First-principles data

a Si dangling-bond trap with three C back-bonds near the nitridated SiO2/4H-SiC interface on the polar faces (0.7 Å into the 4H-SiC from interface 1, the Si face, (0001), of 4H-SiC against nitrided SiO2, total charge 0, reaction: Si• + H2S → Si-SH + H) was studied in r2SCAN (remark: one path at one site in one model; the bonds that change differ from those named; the end was held apart, and is no minimum; a doubtful saddle; no saddle lies above both ends; not checked against measurements), where its energy of the transition state relative to the final state equals 0.00 eV. an In dangling bond (backed by two P and one O) near the interface of Al2O3 on In-terminated InP(001) (0.4 Å into the InP from interface 2, the lower cation-terminated (001) face of InP against Al2O3, total charge +1, reaction: In-H + H in a bond of the channel → bare In + H2) was studied in HISS (remark: one path at one site in one model; the atom ends bonded to another, not bare; the bonds that change differ from those named; not checked against measurements), where its energy of the transition state relative to the final state equals 1.64 eV. Within r2SCAN+rVV10, the etch step (*Si)2(*SiBr)SiBr + H2O(g) → (*Si)2(*SiBr)Si(OH) + HBr(g) (H2O replacing Br) on Si(100)-(2×1), with one Br on each dimer atom (1.18 nm² cell) (remark: this method missed its lab check on barriers; a higher saddle may lie on the way; the saddle covers only a later part of the step; the saddle covers only part of the step; the saddle may be that of another motion) is found to have a reverse barrier from the adsorbed products of 0.69 eV. a regular Si-O bond near the interface of SiO2 on relaxed Si0.25Ge0.75(001) (0.4 Å into the Si0.25Ge0.75 from interface 1, total charge 0, reaction: Si-O + H2 → Si-H + H-O) was studied in HISS (remark: one path at one site in one model; the products have a lower arrangement; not checked against measurements), where its energy of the transition state relative to the final state equals 1.03 eV and its ΔE_rxn equals 1.32 eV. Within LC-ωPBE, a Si dangling bond (backed by one Ge, one O and one Si) near the interface of HfO2/SiO2 on Si0.5Ge0.5(001) strained to Si (0.4 Å into the Si0.5Ge0.5 from interface 4, the lower (001) face of Si0.5Ge0.5 against SiO2, total charge 0, reaction: Si• + H2O → Si-OH + H) (remark: one path at one site in one model; the released atom ends up bonded, not free; not checked against measurements) is found to have an energy of the transition state relative to the final state of 1.87 eV. The reaction O-SiH(NMe2)2* + NH3 → O-SiH(NH2)(NMe2)* + HNMe2 (co-reactant's ligand exchange; following O-H* + SiH(NMe2)3 → O-SiH(NMe2)2* + HNMe2; the grafted Si is bonded to one O of the surface) on α-cristobalite SiO2(101) terminated by 4.9 non-geminal single silanol groups per nm² (A = 1.63 nm² per surface cell) was studied in ωB97M-V//r2SCAN+rVV10 (remark: r2SCAN+rVV10 missed its lab check on barriers; a higher saddle may lie on the way; the saddle covers only a later part of the step; the saddle covers only part of the step; the saddle may be that of another motion), where its reverse reaction barrier, largest minimum-to-saddle-point rise equals 0.56 eV. a Ga dangling bond (backed by three N) near the interface of SiO2 on the polar faces of Al0.25Ga0.75N (0.6 Å into the Al0.25Ga0.75N from interface 1, the metal face, (0001), of Al0.25Ga0.75N against SiO2, total charge 0, reaction: among the atoms of Ga-Cl + H2O, a step that breaks Al-Cl and forms Al-O) was studied in HSE06 (remark: one path at one site in one model; a more direct path may be much lower; not checked against measurements), where its energy of the transition state relative to the final state equals 1.84 eV. Si DB with Si_2O backbonding near the SiO2/Si(001) interface (1.2 Å into the Si from interface 1, total charge 0, reaction: Si-H + HCl → Si-Cl + H2) was studied in HSE06 (remark: one path at one site in one model; not checked against measurements), where its energy of the transition state relative to the final state equals 2.25 eV. Within RPBE//r2SCAN+rVV10, the ligand transfer O* + COF2 → O-COF* + F*, which hands F to a top In atom (originally bonded to 5 O) on pristine bixbyite In2O3(111) surface (surface area of 1.78 nm² per cell) (remark: not checked against measurements; a barrierless path may exist; a higher saddle may lie on the way; the saddle covers only a later part of the step; the saddle covers only part of the step) is found to have an activation barrier in the reverse direction of 0.04 eV. The etch step *AlCl + HCl(g) → *AlCl-Cl + H (on 1 Cl) (HCl splitting its H-Cl bond; once the site has reacted with 1 HCl) on unpassivated surface of amorphous Al2O3 (site Al initially bonded to O (1.71 Å), O (1.79 Å), O (1.82 Å) and Cl (2.11 Å), 1.11 nm² cell) was studied in RPBE//r2SCAN+rVV10 (remark: not checked against measurements; a lower path may exist; one patch of a glass that a learned potential made; other bonds change too; the product isn't quite the equation's), where its backward activation energy Ea,b equals 0.78 eV. Within r2SCAN+rVV10, the etch step *ZnF + HF(g) → *ZnF-F + H (on 1 S) (HF splitting its H-F bond; once the site has reacted with 1 HF) on bare zinc-blende ZnS(110) (1.22 nm² cell) (remark: not checked against measurements; a barrierless path may exist; a higher saddle may lie on the way; the saddle covers only a later part of the step; the saddle covers only part of the step) is found to have an activation barrier in the reverse direction of 0.29 eV. Within HSE06-D3(BJ)//r2SCAN+rVV10, the reaction O-SiH3* + H2O → O-SiH2(OH)* + H2 (co-reactant's ligand exchange; following O-H* + SiH3(NiPr2) → O-SiH3* + HNiPr2; the grafted Si is bonded to two O of the surface) on monoclinic HfO2(-111) hydroxylated to 2.3 terminal OH/nm² and 2.3 bridging OH/nm² (in-plane supercell area of 1.31 nm²) (remark: r2SCAN+rVV10 missed its lab check on barriers; a higher saddle may lie on the way; a state may be no true minimum; the barrier may be largely the molecule's release from another site) is found to have a reverse barrier from the adsorbed products of 1.61 eV. Within rev-vdW-DF2//r2SCAN+rVV10, the etch step *Ga + *NH2 + HCl(g) + H2O(g) → *Ga-Cl + H2O(g) + NH3(g) (HCl turning NH2 into NH3, with H2O as the proton's relay) on GaN(10-10), with one NH2 on each top Ga and one H on each top N (0.99 nm² cell) (remark: not checked against measurements; a higher saddle may lie on the way; a lower path may exist; the saddle covers only a later part of the step; the saddle covers only part of the step) is found to have a reverse barrier from the adsorbed products of 0.97 eV. The reaction NH2* + H2S → SH* + NH3 (surface group's replacement) on amorphous Si2N2O with 1.7 NH2, 3.4 OH and 3.4 NH per nm² (in-plane supercell area of 1.18 nm²) was studied in HSE06-D3(BJ)//r2SCAN+rVV10 (remark: not checked against measurements; a higher saddle may lie on the way; its edge-sharing tetrahedra may be unusually reactive; one patch of a glass that a learned potential made; the by-product is still bonded), where its reverse barrier from the adsorbed products equals 0.19 eV. Within HSE06-D3(BJ)//r2SCAN+rVV10 with a ωB97M-V cluster correction, the etch step (*N)2Si(OH)2 + H2O(g) → (*N)Si(OH)3 + *NH (H2O breaking the Si-N back bond; once the site has reacted with 1 H2O; the site also has a dative bond to *NH2) on β-Si3N4(0001) (OH: 6.0 nm⁻², NH: 6.0 nm⁻²) (simulation cell of 1.50 nm²) (remark: r2SCAN+rVV10 missed its lab check on barriers; a higher saddle may lie on the way; includes the relief of any strain from the step before; other bonds change too; the surface is metastable, as it has a lower form) is found to have a backward activation energy Ea,b of 2.17 eV. Within r2SCAN, a near-interfacial V_O center in the SiO2 (amorphous)/β-Ga2O3(-201) stack (5.1 Å into the amorphous SiO2 from interface 1, total charge 0, reaction: Si-Si + H2O → Si-OH + H-Si) (remark: one path at one site in one model; an end point may not be fully relaxed; the path dips below its end; not checked against measurements) is found to have an energy of the transition state relative to the final state of 2.60 eV and a ΔE_rxn of -1.36 eV.